First-principles data

Within PBEsol, Sn2Si [No. 74] is found to have a formation enthalpy of 0.1 eV per atom.
Within PBEsol, Be2Ti [No. 191] is found to have a formation enthalpy of -0.1 eV per atom.